Simulation summary

Crystal  Space group  System  Functional  Remark  A(¹¹B) principal value (smallest in magnitude) [MHz]  Principal ¹¹B hyperfine coupling constant with the second-largest absolute value [MHz]  ¹¹B principal hyperfine component Azz (largest in magnitude) [MHz]  Core-polarization contribution to the ¹¹B isotropic hyperfine coupling constant [MHz]
BN  F-43m  Cr replacing B, charge 0, spin 3/2, about C2v symmetry, nucleus: B with 4 N at 1.53 to 1.58 Å, 2.6 Å from the atom with the most spin, mean of 2 alike  HSE06  in a test radical the isotropic part was over 25% off the all-electron value  3.92  3.94  7.97  -0.30